DFT results

We ran vdW-DF on SnAl2Ba3O9 (P-3m1) (remark: doubtful: it includes the strain energy of another functional's geometry) and found that its formation energy is -2.69 eV/atom.
We ran DFT-r2SCAN on the neutral gallium vacancy in GaZr2N (R3m) (28 atoms per supercell) and found that its density of states within about 0.4 eV of the Fermi level is 0.457 states/eV per atom.
We ran r2SCAN+rVV10 on CrK3H6(110) (Fm-3m) (film thickness 11.9 Å) and found that its largest spin moment on one atom is 2.342 μB.
When Hg3Cd4S6Se (Cm) is calculated with PET-OMat-S (machine-learned potential), the bulk modulus is 50 GPa.
When a 2D form of α-SnO (number of layers: 3) is calculated with DFT (LDA), the cleavage energy is 0.50 J/m2.
We ran DFT-r2SCAN on a hydrogen dopant on an oxygen site (site 8 of 8) in triclinic NbBiO4 (6.25% H doping) and found that its lattice constant a is 5.555 Å, its lattice constant b is 7.731 Å, its lattice constant c is 7.801 Å, its mean distance from the doped site to its 3 nearest neighbours is 2.311 Å and its change in volume per atom is -0.980 %.
We ran DFT-PBEsol on CaFeCoC2 (I-4m2) and found that its volume is 11.3 Å³/atom.
When the (110) surface of Sc4HfRu (P4/mmm) (9.0 Å film) is calculated with MS-B86bl, the work function is 3.27 eV.